Simulation summary

| compound | space group | functional | average linear CTE (300–1200 K, MD with a DFT-corrected MLIP) [×10⁻⁶ K⁻¹] |
|---|---|---|---|
| Sc6IrO12 | R-3 | PET-OMat corrected by r2SCAN, by classical dynamics | 10.6 |
| popovite (Cu$_{5}$O$_{10}$As$_{2}$) | - | PET-OMat corrected by r2SCAN, by classical dynamics | 13.3 |